Calculated properties

Calculations on an ordered monolayer of the alcohol C10H5F17O (R-OH → RO* + H*, R = 1H,1H,2H,2H-perfluorodecyl, H* on a surface anion) on bare tetragonal SrTiO3(001), SrO-ended (3.3 molecules per nm², 1 per cell) with BEEF-vdW on rev-vdW-DF2 geometries (remark: this kind of calculation missed its lab check; such changes were mostly too negative) yield a change in work function on coating (the step in the vacuum level, with no band bending) of 2.43 eV. With optB88-vdW on rev-vdW-DF2 geometries, we obtain for an ordered monolayer of the phosphonic acid C6H7O3P (R-PO(OH)2 → RPO3H* + H*, R = phenyl, H* on a surface anion) on bare rutile GeO2(110) (3.74 molecules per nm², 2 per cell) (remark: this kind of calculation missed its lab check; sensitive to the slab's thickness; such changes were mostly too negative; a proton has passed between the heads, so the equation gives their average form) a change in work function on coating (the step in the vacuum level, with no band bending) of -2.68 eV. Calculations on an ordered monolayer of C6H6O (R-OH → RO* + ½ H2, R = phenyl) on bare Cu(100) (5.26 molecules per nm², 2 per cell) with r2SCAN+rVV10 on rev-vdW-DF2 geometries (remark: this kind of calculation missed its lab check; such changes were mostly too negative) yield a change in work function on coating of -0.51 eV. With optB88-vdW on rev-vdW-DF2 geometries, we obtain for an ordered monolayer of the aminosilane C22H49NSi (O-H* + R-SiMe2(NMe2) → O-SiMe2R* + HNMe2, R = octadecyl) on hydroxylated monoclinic ZrO2(-111) with 4.5 bridging OH per nm² (2.25 molecules per nm², 1 per cell) (remark: this kind of calculation missed its lab check; such changes were mostly too negative; includes a rearrangement of the surface) a change in work function on coating (the step in the vacuum level, with no band bending) of 0.12 eV.